Simulation summary

| Formula | Symmetry | System | Functional | Remark | Result | lab value |
|---|---|---|---|---|---|---|
| Sr2PdAl | R3m | (11-20) surface, 8.7 Å film | HSE03 | doubtful | density of states within about 0.2 eV of the Fermi energy 0.858 states/eV per atom | - |
| (10-10) Ga1 Ru1 U1 surface | P-62m | d_slab = 11.6 Å | PBEsol | - | calculated band-gap energy 0.00 eV | bulk Ga1 Ru1 U1 (ZrNiAl type, P-62m): band gap 0 eV (a metal, no gap) |
| La3 Sb4 Y1 | Cmmm | neutral He interstitial, supercell size: 32 atoms, reference: pure elements | PBEsol | - | energy of formation 1.23 eV | - |
| Al5 Ru1 Ta1 Ti1 | P4/mmm | neutral Ru vacancy, simulation box of 32 atoms | PBEsol | - | density of states within about 0.4 eV of the Fermi energy 0.605 states/eV per atom | - |
| (11-20) Al3 As1 Ga1 N3 surface | P3m1 | d_slab = 4.9 Å | HSE03+SOC | - | CBM depth below vacuum 3.70 eV | - |
| Ba2 Mg2 O1 Sb2 | P6₃/mmc | - | HSE06 | - | calculated largest energy gap near the Fermi level 1.405 eV; calculated E_LUMO − E_HOMO 1.405 eV | - |
| ilmenite-type zinc metagermanate | R-3 | substitutional Nb impurity at the Ge site, 25% Nb-doped | r²SCAN+D3(BJ) | - | net spin magnetisation per cell 0.952 Bohr magnetons; maximum spin magnetic moment on a single atom 0.492 Bohr magnetons | - |
| Ir2 La3 Pt1 Sn3 | P-62m | - | r²SCAN+SOC | - | density of states within about 0.2 eV of the Fermi energy 0.454 states/eV per atom | - |
| Ga1 Hg3 I3 In2 Te3 | P31m | - | MACE-MPA-0+D3(BJ) (machine-learned potential) | - | bulk modulus 20 GPa | - |
| (010) Ag2 In1 Mg8 surface | Imm2 | d_slab = 7.1 Å | r²SCAN+D3(BJ) | - | calculated band-gap energy 0.00 eV | - |
| ordered ZnSnAs₀.₅PSb₀.₅ | P1 | - | r²SCAN | - | ΔH_mix relative to Zn₂Sn₂As₃Sb (C2) and Zn₂Sn₂P₃Sb (C2) -2.586 meV atom⁻¹ | - |
| Co1 O6 Ra1 Te1 | P312 | neutral Ne interstitial, supercell size: 27 atoms, reference: pure elements | r²SCAN | - | energy of formation 0.60 eV | - |